1. atomic Br adsorbed on Si(100)-(2×1), with one H on each dimer atom, coverage 0.85 per nm²: r²SCAN+rVV10 (remark: not checked against measurements; a bond of the surface opens) adsorption energy (negative if bound) -1.51 eV, adsorption energy relative to ½ Br2 -0.34 eV
2. WCl5 adsorbed on α-quartz SiO2(0001) with 9.7 geminal silanols per nm², coverage 0.70 per nm², intact: RPBE-D3//r²SCAN+rVV10 (remark: the same calculation in r2SCAN+rVV10 missed its lab check) adsorption energy (negative if bound) -0.76 eV
3. SiI4 adsorbate on the Co/Si-terminated CoSi(100) facet: rev-vdW-DF2 (remark: this method missed its lab check; an adsorbate has partly split) adsorption energy E_ads (negative = bound) -3.47 eV, formation energy relative to HI(g), SiH4(g) and H2(g) -6.13 eV
4. SiH(CH3)3 on CH3/Ir(111) at a precoverage of 7.8 CH3/nm², 1.03 nm² cell: rev-vdW-DF2 (remark: this method missed its lab check on clean surfaces) adsorption energy E_ads (negative = bound) -0.30 eV
5. isobutene adsorbed on hydroxylated α-Al2O3(0001), with 15.3 bridging OH per nm², coverage 0.73 per nm², intact: RPBE-D3//r²SCAN+rVV10 (remark: not checked against measurements) adsorption energy (negative if bound) -0.55 eV
6. tBuNH2 adsorbed on hydroxylated monoclinic HfO2(-111), with 2.3 terminal OH and 2.3 bridging OH per nm², coverage 0.76 per nm², intact: r²SCAN+rVV10 (remark: not checked against measurements) adsorption energy (negative if bound) -1.61 eV
7. SiH4/(2×1)-O/Mo(110) with half a monolayer of threefold-site O, coverage 0.89 per nm², intact: RPBE (remark: not checked against measurements; at best metastable, as a reacted form is lower in r2SCAN+rVV10) adsorption energy (negative if bound) -0.02 eV
8. GaCl3 on H-covered Ru(0001) (θ_H = 1 ML, fcc hollows), coverage 0.99 per nm², intact: rev-vdW-DF2 (remark: not checked against measurements; counts from the monomer, though the vapour can be largely dimers) adsorption energy (negative if bound) -0.58 eV
9. CF2/amorphous InGaZnO4 adsorption system with a bare substrate, coverage 0.86 per nm², intact: HSE06-D3//r²SCAN+rVV10 (remark: not checked against measurements; one small patch, and a learned potential made the glass; at best metastable, as a reacted form is lower in r2SCAN+rVV10; a bond of the surface opens) adsorption energy (negative if bound) -3.02 eV